DFT results

At the r²SCAN level, the neutral Zn vacancy (VZn) (8-fold site) in tetragonal Ca₂Au₄Zn₃Sn (space group P4̄m2, #115) (30-atom supercell) shows a mean outward displacement of first-shell atoms from the defect site of 0.027 Å and a largest displacement magnitude among host-lattice atoms of 0.114 Å. At the PBEsol level, the (110) surface of Cu4Si (space group I4/m) (7.9 Å film) shows a calculated VBM–CBM gap of 0.00 eV. According to HSE06+D3(BJ), Mo substituting for Si in SiS2 (space group P21/c) (1 in 12) has a calculated largest Eg near the Fermi energy of 1.905 eV, a calculated ε(lowest unoccupied) − ε(highest occupied) of 1.905 eV, a net magnetic moment of the simulation cell (spin only) of 2 μ_B and a max. atomic spin moment ms of 1.343 μ_B. According to r²SCAN, a Bi-on-Se substitution (BiSe) (next to 1 Ge and 1 Si) in tetragonal SnGe₂SiSe₈ (space group P4̄, #81) (1 in every 16 substituted) has a calculated largest Eg near the Fermi energy of 0.839 eV and a calculated ε(lowest unoccupied) − ε(highest occupied) of 0.000 eV. At the HSE06 level, the (100) surface of Pd2Au6Al (space group C2/m) (7.0 Å film) shows a calculated VBM–CBM gap of 0.00 eV. At the HSE06 level, the (100) face of tetragonal TiAlN (space group I4̄m2, #119) (8.3 Å thick film) (remark: doubtful: it includes the strain energy of another functional's geometry) shows a surface energy of 1.12 J/m^2. At the r²SCAN+D3(BJ) level, a Zn-on-In substitution (ZnIn) in cubic Ba₂InReO₆ (space group Fm3̄m, #225) (1 in every 4 substituted) shows a density of states within about 0.4 eV of the Fermi energy of 0.313 states/eV per atom, a DOS spin polarization near EF of 99.76 %, a net magnetic moment of the simulation cell (spin only) of 7 μ_B and a max. atomic spin moment ms of 0.967 μ_B. At the r²SCAN level, a neutral Rh antisite on the Zr site (RhZr) in tetragonal Zr₄RhGa (space group I422, #97) (24-atom supercell) shows a mean outward displacement of first-shell atoms from the defect site of -0.035 Å and a largest displacement magnitude among host-lattice atoms of 0.297 Å. According to v2-sregTM, a substitutional Ni dopant (NiW) (12-fold site) in cubic tungsten (W) (space group Pm3̄n, #223) (1 in every 32 substituted) has a density of states within about 0.4 eV of the Fermi energy of 0.466 states/eV per atom. According to r²SCAN, a Ga-on-Si substitution (GaSi) in tetragonal Ag₂ZnSiTe₄ (space group I4̄2m, #121) (1 in every 5 substituted) (remark: doubtful) has an energy of substitution of -0.80 eV. At the r²SCAN level, a slab cut parallel to the (101̄0) plane of Zr₃Mn₃Ge₂Si (thickness ≈ 11 Å, indices referred to the ordered cell) shows a work function of 3.56 eV. According to r²SCAN, orthorhombic TaNiGe (space group Pnma, #62) has an a-axis length of 6.259 Å, a unit-cell parameter b of 3.748 Å, a unit-cell edge length c of 7.148 Å, a crystal density of 12.37 g/cm³, a nearest-neighbor distance averaged over all atoms of 2.442 Å and a shortest interatomic distance of 2.324 Å.